## Fe3Cu7Sn3 [P63]
GGA-PBE results
energy of formation: 0.13 eV/atom

## orthorhombic Sn₃SSe₂ [Immm]
GGA-PBE results
energy of formation: -0.42 eV/atom

## orthorhombic InB₂As₃ [Fmm2]
MACE-MPA-0 (machine-learned potential) results
remark: doubtful: it includes the strain energy of another functional's geometry
energy of formation: 0.50 eV/atom

## orthorhombic Cs₃Cd₂CoF₉ [Amm2]
PBE+U results
energy of formation: -2.68 eV/atom

## hexagonal Sn₂SiC [P6̄m2]
DFT-LDA results
remark: doubtful: it relaxed to a cell whose proportions differ from the given one's by over 8%
energy of formation: 1.45 eV/atom

## tetragonal Hg₅Se₂Te₃ [I4̄m2]
GGA-PBE results
remark: doubtful: it includes the strain energy of another functional's geometry
energy of formation: -0.16 eV/atom

## CuInNF [P3m1]
BLYP results
energy of formation: -0.54 eV/atom

## trigonal Cu₂MgHfO₄ [P3̄m1]
GGA-PBEsol results
energy of formation: -1.82 eV/atom